Simulation summary

formula & symmetry & case & functional & remark & result \\
\hline
boron nitride & F-43m, cubic & shear plane (111), shear direction [-1-12], remaining stresses zero & RPBE & not checked against measurements & critical engineering shear strain at the stress peak 24.5 % \\
magnesia & - & migration of the Cl interstitial, path: the lowest for long-range travel, charge +1 & hybrid DFT (HSE06) & not checked against measurements & lowest principal component of the activation elastic dipole tensor, transition state minus the orientation average of the ground state (positive if the crystal expands) -10.3 eV; middle eigenvalue of ΔP = P_saddle − ⟨P_ground state⟩, with ⟨ ⟩ the average over orientations (positive for lattice expansion) -2.6 eV; largest principal value of the saddle-point elastic dipole tensor relative to the orientationally averaged ground-state dipole tensor (positive for lattice expansion) 9.8 eV \\
Be + Hf system (two neutral atoms in free space) & - & ΔE = E_pair − ΣE_atom, lowest electronic state identified & scalar-relativistic MP2 & not checked against measurements & interaction energy at a separation of 0.45 Å 630.4 eV; interaction energy at a separation of 0.5 Å 458.6 eV; interaction energy at a separation of 0.6 Å 258.1 eV \\
a-InZnO (In:Zn = 1:3) & - & O atom (bonded to 4 Zn; 3.34 Å from the defect) (the lower in shift of 2 such) at an O vacancy (charge 0; the missing O was bonded to 1 In and 3 Zn; nearest metals Zn at 1.7 Å, Zn at 1.8 Å, In at 2.0 Å, Zn at 2.4 Å and In at 3.3 Å) & DFT (r2SCAN) & not checked against measurements; a learned potential made the glass; with the core hole its sign may differ & O 1s BE shift (initial state only) vs. mean O BE of the defect-free film -0.22 eV; O 1s BE shift (initial state only, same atom, defective minus pristine) -0.05 eV \\
rutile SnO2 & P42/mnm & C on O's site, charge -1, spin 1/2, about C2v symmetry & r2SCAN on HSE06 geometries & - & total spin-up minus spin-down population of the C atoms 0.89 electrons; total spin-up minus spin-down population of the O atoms 0.12 electrons; total spin-up minus spin-down population of the Sn atoms 0.00 electrons \\
Sc + Hf system (two neutral atoms in free space) & - & ΔE = E_pair − ΣE_atom, lowest electronic state identified & scalar-relativistic MP2 & not checked against measurements; lacks spin-orbit coupling, which matters here; far from CCSD(T), as second order isn't enough & interaction energy at a separation of 1.4 Å 21.32 eV; interaction energy at a separation of 1.5 Å 12.83 eV; interaction energy at a separation of 1.6 Å 7.305 eV \\
low-density amorphous InGaZnO4 (4.75 g/cm³) & - & In atom (bonded to 5 O; 3.96 Å from the defect) at an O vacancy holding one H (charge +1; as H on metal; the missing O was bonded to 1 In, 1 Ga and 1 Zn; nearest metals Zn at 1.8 Å, Ga at 2.2 Å, In at 2.2 Å, Ga at 3.2 Å and Zn at 3.7 Å) & DFT (r2SCAN) & not checked against measurements; a learned potential made the glass; without the cell's charged background, about 0.2 eV higher per unit of positive charge; with the core hole its sign may differ & In 1s BE shift (initial state only) vs. mean In BE of the defect-free film 0.13 eV; In 1s BE shift (initial state only, same atom, defective minus pristine) -0.06 eV \\
carbon & Fd-3m, cubic & shear plane (001), shear direction [110], remaining stresses zero & RPBE & past the first instability in r2SCAN & Cauchy shear stress τ under 21% shear deformation 85.6 GPa; Cauchy shear stress τ under 21.9% shear deformation 84.0 GPa \\
carborundum & P63mc, hexagonal & 1/3[2-1-10](0001) slip, 4H polytype, shuffle set, n = 2×10²⁰ cm⁻³ & PBEsol on r2SCAN geometries & not checked against measurements & unstable SFE with out-of-plane relaxation only 3799 mJ/m² \\
gaseous C4H2 & - & name: butadiyne & ωB97M-V//ωB97X-D3(BJ) & - & carbon 2p content of the orbital vacated by vertical electron removal 97 %; rms radius of the orbital vacated by ionization without geometry relaxation 1.9 Å \\
AlN(0001) with 3/4 ML NH2 and 1/4 ML NH3 on the top-layer Al atoms & - & reaction N-H* + Hf(MeCp)2Me(OMe) → N-Hf(MeCp)2Me* + MeOH (with that N pulled off the surface, so that the unit has no bond to the surface; Hf(MeCp)2Me(OMe) = methoxo(methyl)bis(methylcyclopentadienyl)hafnium), A = 1.00 nm² per cell & r2SCAN+rVV10 & a product has no bond to the surface, and might desorb; the polar slab has an unscreened field & newly formed Hf-N bond length in the product 2.04 Å \\
amorphous TiO2 surface with an OH density of 4.1 nm⁻² & - & reaction O-H* + Ru(EtCp)2 → O-Ru(EtCp)* + EtCpH (Ru(EtCp)2 = bis(ethylcyclopentadienyl)ruthenium) at a full inhibitor layer of pyridine (bound by pyridine + H* → C5H6N*; 1.4 per nm²), less one molecule per cell,, A = 1.46 nm² per cell & r2SCAN+rVV10 & not checked against measurements; one patch of a glass that a learned potential made & ΔE‡ relative to the separated reactants 0.84 eV; barrier height measured from the adsorbed state 1.84 eV; transition-state energy difference between the inhibited and uninhibited surfaces (inhibited − uninhibited, each at its best site) 0.44 eV; reaction energy from the separated reactants to the adsorbed products 0.14 eV; ΔE, separated reactants → separated products 1.11 eV \\
Nb5Sb4 & I4/m & r2SCAN structure & DFT (r2SCAN) & - & ρ₀λ product along a (constant mean free path approximation) 28.0 ×10⁻¹⁶ Ω m²; resistivity–mean free path product for transport along c, constant-λ approximation 20.3 ×10⁻¹⁶ Ω m²; ρλ product (constant mean free path, from the direction-averaged conductivity) 24.8 ×10⁻¹⁶ Ω m² \\
the aqueous cleavage of the Si-H bond of Si(NH2)3-H (a cluster model of hydrogen-rich nitride or polysilazane) by OH⁻ & - & 3 further explicit waters, etchant at 1 mol/L, an alternative to the lowest path found, associative path & PBE0-D3(BJ)/SMD//B3LYP-D4 & this method missed its lab check & activation free energy at 25 °C (largest rise from the reactants or any earlier minimum) 62.5 kJ mol⁻¹ \\
gas-phase reaction e + WClBr2 → WClBr + Br⁺ + 2e & - & - & r2SCAN-D4//ωB97X-D3(BJ) & not checked against measurements; a ground state's spin is unsure & thermodynamic threshold (T = 0 K) 15.71 eV \\
CsCl-type nickel monoaluminide & - & S replacing Ni (SNi) & DFT (PBEsol) & not checked against measurements & change in defect formation energy at -1.5% volumetric strain under hydrostatic deformation 107 meV; change in defect formation energy at +1.5% volumetric strain under hydrostatic deformation -107 meV; E_f(ε) − E_f(0) for biaxial strain ε = -2% in the (001) plane 100 meV; E_f(ε) − E_f(0) for biaxial strain ε = +2% in the (001) plane -111 meV; formation energy relative to the unstrained crystal at -1% strain under [100] uniaxial stress 15 meV; formation energy relative to the unstrained crystal at +1% strain under [100] uniaxial stress -14 meV \\
W in place of Ga with additional H near the interface of amorphous SiO2 atop amorphous InGaZnO4 in model 2 & - & 4.0 Å deep in a-InGaZnO4, measured from interface 1 & hybrid DFT (HSE06) & one site in one model & total spin magnetic moment (q = +4) 0.00 μB \\
amorphous SiO2 surface with an OH density of 4.1 nm⁻² & - & reaction O-H* + Mo(PhEt)2 → O-Mo(PhEt)(PhEt·H)* (Mo(PhEt)2 = bis(ethylbenzene)molybdenum) at a full inhibitor layer of bis(dimethylamino)dimethylsilane (bound by SiMe2(NMe2)2 + H* → SiC4H12N* + C2H7N; 2.1 per nm²), 1.45 nm² surface unit cell, gas-phase pressure of 10 Pa & transition-state theory on ωB97M-V//r2SCAN+rVV10 & not checked against measurements; one patch of a glass that a learned potential made; the product can fall back, so it assumes a further step that takes 1 s; the slab has a lower form; with estimated vibrations & base-10 logarithm of the per-site net rate in s⁻¹ at 150 °C, assuming no competing reactions -22.2; base-10 logarithm of the per-site net rate in s⁻¹ at 250 °C, assuming no competing reactions -20.7; base-10 logarithm of the per-site net rate in s⁻¹ at 350 °C, assuming no competing reactions -19.9 \\
Zr5Ir3 & P63/mcm, hexagonal & at the r2SCAN equilibrium geometry & r2SCAN + Boltzmann transport with a constant mean free path & not checked against measurements & three-axis-averaged transverse orbital Δρ/ρ(0) at Bℓ = 100 T nm (ℓ the mean free path) 5.2 %; three-axis-averaged transverse orbital Δρ/ρ(0) at Bℓ = 1000 T nm (ℓ the mean free path) 99 %; longitudinal orbital MR ratio [ρ(B) − ρ(0)]/ρ(0) at Bℓ = 100 T nm, three-axis mean 2.8 %; longitudinal orbital MR ratio [ρ(B) − ρ(0)]/ρ(0) at Bℓ = 1000 T nm, three-axis mean 36 % \\
SiO2 glass with six Si atoms per OH group (represented by Si36O75H6) & - & reaction Si-O + H2O → Si-OH + H-O of one molecule with one Si-O bond, site selected as typical, Si–O distance 1.62 Å, first shell of 4 O for the attacked Si and 2 Si for the leaving O, Si–O–Si = 131° & r2SCAN+rVV10 & barely checked against measurements; the glass is a bond-switching model; probably about 0.2 eV too low, to judge by coupled cluster on molecules & transition state energy ETS (referenced to the free gas and pristine glass) 1.15 eV; activation barrier ΔE‡ referenced to the molecule's most stable precursor state at the bond 1.44 eV \\
GeSi3 & P-4m2, tetragonal & Cr replacing Ge (CrGe), alloy with an ordered atomic arrangement & DD-RSH-CAM & may be too deep; less sure for a partly filled d or f shell; this method missed its lab check & acceptor ionization energy (-/0) 0.61 eV; trap depth Ec − Et (-/0) 0.29 eV \\
(0001) LaF3 surface & - & reaction La(OCH3)2* + F* + Si(CH3)3(OCH3)(g) → La(OCH3)3* + SiF(CH3)3(g) at a top La atom (originally bonded to 9 F), surface area of 1.33 nm² per cell & RPBE//r2SCAN+rVV10 & not checked against measurements & ligand uptake energy (negative = exothermic) 0.42 eV \\
clean TiN(100) surface & - & C atom (bonded to 3 F and C; one of 2 alike) of intact adsorbed hexafluoroacetylacetone (enol), surface coverage 0.86 nm⁻² & r2SCAN ΔSCF on r2SCAN+rVV10 geometries & not checked against measurements; at best metastable, as a reacted form is lower & core-level C 1s binding-energy shift (relative to C bonded to 3 F and C in gaseous Hhfac, 1.34, 1.34, 1.34 and 1.52 Å from its heavy neighbours, after adding the adsorbate-free surface's work function) -4.19 eV; initial-state part of the C 1s shift (relative to C bonded to 3 F and C in gaseous Hhfac, 1.34, 1.34, 1.34 and 1.52 Å from its heavy neighbours, after adding the adsorbate-free surface's work function) -2.07 eV; final-state (screening) part of the C 1s shift (relative to C bonded to 3 F and C in gaseous Hhfac, 1.34, 1.34, 1.34 and 1.52 Å from its heavy neighbours, after adding the adsorbate-free surface's work function) -2.12 eV \\
isolated slab with 8 metal-atom layers built from bulk P42/nmc HfO2 in the (110) orientation & - & orientation given for a 3.6 × 3.6 × 5.2 Å bulk cell, uncapped film at its equilibrium in-plane lattice constants, areas referred to the as-cut film & HSE06 on r2SCAN+rVV10 geometries & not checked against measurements; the k-mesh can miss a band edge & IP (average of both sides) 8.44 eV; EA (average of both surfaces) 3.11 eV; calculated bandgap energy (counting any surface states) 5.33 eV \\
entrance-channel complex of the gas-phase RhCl(CO)2 + H → Rh(CO)2 + HCl abstraction & - & doublet state & PW6B95-D3(BJ)//ωB97X-D3(BJ) & not checked against measurements & ΔH_298 with respect to the isolated reactants -164.6 kJ mol⁻¹ \\
Pca2_1 ZrO2:(Al,Ga) with 6.25% Al and 6.25% Ga on the cation sublattice and 3.12% charge-compensating V_O on the O sublattice & - & zero stress, single Zr28Al2Ga2O62 SQS, lowest-energy unconstrained switching path found, 32 f.u. reversed & DFT (r2SCAN) & not checked against measurements; the polar phase is strongly distorted; the saddle is unconfirmed & energy barrier to polarisation reversal, ΔEb 66.0 meV per formula unit \\
the aqueous equilibrium [Si(H3SiO4)(OH)3] + H4SiO4 ⇌ [Si(H3SiO4)2(OH)2] + H2O & - & ligand, in any protonation state: silicate & DLPNO-CCSD(T)/CBS//B3LYP-D4 plus ωB97M-V/SMD solvation with no outer waters & not checked against measurements, and ωB97M-V/SMD's mean absolute error on binding constants is 8.1 log units & logarithm of the equilibrium constant (log_10 K) at 25 °C 1.0 \\
the gas-phase dissociative ionization e⁻ + HfCp2Cl → HfCp2 + Cl⁺ + 2 e⁻ & - & - & B2GP-PLYP-D3(BJ)//ωB97X-D3(BJ) & not checked against measurements; a ground state's spin is unsure & thermodynamic threshold (T = 0 K) 18.39 eV \\
table salt(211) surface & Fm-3m, cubic & 16.0 Å thick slab, relaxed (1×1) surface cell, cleaved between planes 1.14 Å apart, both surfaces terminated by Na and Cl, Na atom 0.85 Å below the topmost atom & DFT (r2SCAN) & - & atomic displacement along the outward surface normal from the bulk-truncated position -0.08 Å; in-plane displacement from the bulk position 0.13 Å; QTAIM atomic charge 0.88 e; shortest Na-Cl interatomic distance 2.604 Å \\
strained Si0.25Ge0.75(001)-(2×1):H, lattice-matched in plane to Si (−3.0%), with the reaction site excluded from the H coverage & - & reaction Cl* + H* → HCl(g) (recombinative desorption) at the two atoms of one dimer (Si-Cl and Si-H), A = 2.36 nm² per surface cell & r2SCAN+rVV10 & this method missed its lab check on barriers; no saddle was found; one random arrangement of the alloy & barrier height 3.03 eV \\
amorphous Ta2O5 surface with an OH density of 4.7 nm⁻² & - & reaction O-H* + MoO2Cl2 → O-MoOCl2(OH)* at a full inhibitor layer of butylphosphonic acid (bound by BuPO3H2 + OH* → PC4H10O3* + H2O; 4.7 per nm²), less one molecule per cell,, 1.27 nm² surface unit cell, gas-phase pressure of 10 Pa & transition-state theory on ωB97M-V//r2SCAN+rVV10 & not checked against measurements; a surface atom is drawn up, over an unknown barrier; an unconfirmed saddle; one patch of a glass that a learned potential made; the reference layer relaxed to a lower form; the slab has a lower form; with estimated vibrations & decadic logarithm of the rate coefficient in s⁻¹ for reaction out of the adsorbed state at 400 °C -7.0 \\
Al(111)/w-Al0.67Sc0.33N(0001)/Al(111) capacitor in short circuit & - & 8 cation planes thick, ordered alloy with zigzag chains of the rarer cation, fcc Al strained to fit the film, abrupt single-domain model, with 1/3 F added for each outermost cation at its top interface, polarized away from the top interface & PBEsol on r2SCAN+rVV10 geometries & not checked against measurements; an electrode reconstructed; an electrode reconstructed in the reference capacitor; includes any change in the interface's reconstruction & energy change from the stoichiometric interface (relative to F2 at 0 K, uncorrected) -3.50 eV per F added \\